First-principles data

Crystal & Symmetry & System & Method & Remark & Result \\
\hline
hexagonal La$_2$O$_3$ & - & pair made of a vacant O site and a Si-on-La substitution, q = +3, at 4-, 6- and 4-fold coordinated O sites, C1 symmetry & PBEsol at r2SCAN's lattice & - & mean separation of the defect's silicon atom from 4 neighbouring oxygen atoms 1.679 angstrom \\
HfO2 & Pca21 & Si on Hf's site next to Ta on Hf's site, charge +1, C1 symmetry & r²SCAN & the structure may be metastable in r2SCAN & mean separation of the defect's silicon atom from 4 neighbouring oxygen atoms 1.677 angstrom; net integrated spin magnetization 0 μ_B \\